Simulation summary

Q: What does TASK give for a (110)-oriented surface of Au1 Cs1 Se3 in C2/c, monoclinic (film thickness 11.0 Å)?
A: The electron affinity is 2.96 eV.

Q: What does DFT (r2SCAN) give for the (11-20) surface of LiBeAs in P63mc (9.6 Å film)?
A: The electron affinity is 3.10 eV.

Task: estimate the r2SCAN+rVV10 result for a neutral Cl-site vacancy in a sheet of Ca1 Cl2 O2 Pb2 (35-atom simulation cell) (remark: doubtful).
Answer: electron affinity 3.12 eV

Q: What does HISS+SOC give for a (100)-oriented surface of Ag1 F2 in I4/mcm, tetragonal (film thickness 8.3 Å)?
A: The electron affinity is 7.50 eV.

Q: What does HSE06+SOC give for Sn substituting for Rh in a sheet of RhSbS3 (1 in 8) (remark: doubtful: the cells may be in different spin or electronic states, so their differences needn't come from the stated change)?
A: The electron affinity is 4.94 eV.

Q: What does DFT-LDA give for a (100)-oriented surface of As1 Ga1 In2 P2 in I-4m2, tetragonal (film thickness 8.2 Å)?
A: The electron affinity is 4.14 eV.

Task: estimate the HISS result for a (010)-oriented surface of As1 Fe1 Se1 in P2_1/c, monoclinic (film thickness 8.7 Å).
Answer: electron affinity 4.53 eV

Q: What does DFT (r2SCAN) give for a (010)-oriented surface of Cr1 La1 Se3 in Pnma, orthorhombic (film thickness 5.9 Å)?
A: The electron affinity is 4.92 eV.